Computed values

compound; space group; system; experiment; method; result
Ge2Ga2Te5; Cm, No. 8; -; -; PET-OMat-S (machine-learned potential); formation energy per atom -0.10 eV/atom
Cd2HgTe3; Imm2, No. 44; -; -; PBE; "Hill shear modulus 12.75 GPa; E_VRH 34.07 GPa; Poisson's ratio (Voigt–Reuss–Hill average) 0.336; polycrystalline longitudinal sound velocity 2.902 km s⁻¹; S-wave velocity of the polycrystalline material 1.442 km s⁻¹; θD from elastic constants 145.3 K"
Sm2S3; Pnma; -; Sm2S3 (phase not stated): formation enthalpy -1058 kJ/mol (298.15 K); LDA; formation energy per atom -2.07 eV/atom
monoclinic MnSb2S4; -; biaxial ε∥ = -0.75%, (001) plane; -; r2SCAN; net magnetic moment μ 0.71 μ_B/atom